- amorphous InGaZnO4 (a-InGaZnO4), In atom (bonded to 6 O at 2.07 to 2.38 Å), no defects, quench #8: r²SCAN with semicore states (remark: such values missed their lab check, which had only other elements; a learned potential made the glass) QCC C_Q for In-115 -259 MHz
- dehydrated amorphous SiO2 with strained, exposed Si sites and 1.4 free OH/nm², surface Si atom (bonded to 3 O, and to F of the adsorbate; 1.2 Å below the adsorbate-free surface's top heavy atom) beside reacted HfF4 (split into F2Hf (on O) and 2 × F (on Si)), adsorbate coverage of 0.69 per nm²: r²SCAN on r²SCAN+rVV10 geometries (remark: one small patch, and a learned potential made the glass; the surface is metastable, as it has a lower form; other products may be lower) atoms-in-molecules (AIM) charge on Si in the ground state 3.24 e, net Bader charge of the core-ionized silicon atom, core-hole charge included 3.52 e
- the reaction NH3* → NH2* + H* on Ru(0001) precovered with 7.9 O per nm², 1.02 nm² cell: harmonic transition-state theory on optB88-vdW//rev-vdW-DF2 (remark: the same calculation in rev-vdW-DF2 missed its lab check on clean surfaces' barriers) log10(k_f/s⁻¹) at 200 °C -3.7, log10(k_f/s⁻¹) at 300 °C -0.7, log10(k_f/s⁻¹) at 400 °C 1.4, log10 of the reverse rate constant in s⁻¹ at 300 °C, per site at unit coverages 6.1, log10 of the reactive uptake coefficient at 300 °C, excluding site blocking by the layer -5.2
- silicon (100) surface in the 2×1 reconstruction with one hydrogen atom bonded to each dimer atom, Si atom (in Cl2HSi; bonded to H and 2 Cl, and to Si of the surface) of the adsorbed product of the step Si-H* + SiHCl3 → Si-SiHCl2* + HCl, adsorbate coverage of 0.85 per nm²: r²SCAN on r²SCAN+rVV10 geometries (remark: the product may have lower forms) atoms-in-molecules (AIM) charge on Si in the ground state 1.84 e, net Bader charge of the core-ionized silicon atom, core-hole charge included 1.17 e, extra electrons in the adsorbate's Bader volumes with the core hole relative to the ground state (overestimate of charge transfer) 0.63
- ZnI* + * → Zn* + I* on Mo(110), with * a surface site: RPBE//rev-vdW-DF2 (remark: a bond is so stretched that an adsorbate may be little more than its pieces; the path may rise further; the barrier may be far too high, as the path may not begin at the reactant's lowest pose; the path may not begin at the reactant's pose; only an estimate, as no saddle converged) intrinsic activation energy of the surface step, from the adsorbed reactant 0.55 eV
- baddeleyite-type HfO2, aluminum–aluminum complex (Al_Hf–Al_Hf), charge -2, atom: Al with 5 O at 1.85 to 2.02 Å, part of the defect: r2SCAN meta-GGA QTAIM atomic charge of Al in the ground state 2.51 e
- bare Ir(111), reaction aniline → NHPh* + H* (by N-H scission), 1.02 nm² cell, gas at 10 Pa: transition-state theory on rev-vdW-DF2//r²SCAN+rVV10 (remark: this method missed its lab check on sticking probabilities; assumes that the H is carried off) lg(r_net / s⁻¹) per site, competing pathways excluded, T = 150 °C 3.7, lg(r_net / s⁻¹) per site, competing pathways excluded, T = 250 °C 4.4, lg(r_net / s⁻¹) per site, competing pathways excluded, T = 350 °C 4.3, lg(r_net / s⁻¹) per site, competing pathways excluded, T = 450 °C 4.3
- beta-Si3N4, niobium substitutional on silicon, energetically preferred configuration in each charge state: r2SCAN meta-GGA (remark: not checked against measurements) relaxation volume in charge state +1 with the Fermi level at the valence band maximum 9.3 Å³, trace of the relaxation volume tensor for q = +1, E_F at the CBM 11.6 Å³, slope of defect formation energy vs. (001) biaxial tensile strain, charge state +1, Fermi level at VBM -188 meV/%, dE_f/dε for uniaxial stress ∥ [100] (ε > 0 in tension, q = +1, E_F = E_VBM, min. over orientations) -92 meV/%, formation energy change per unit tensile strain under [100] uniaxial stress, highest value over orientations, q = +1, E_F at the valence band maximum -28 meV/%
- dissociative attachment process e + CH2SiH3 → H + SiH2CH2⁻ in the gas phase, parent molecule: silylmethyl radical: ωB97M-V//ωB97X-D3(BJ) (remark: not checked against measurements) 0 K thermochemical limit for the reaction 2.27 eV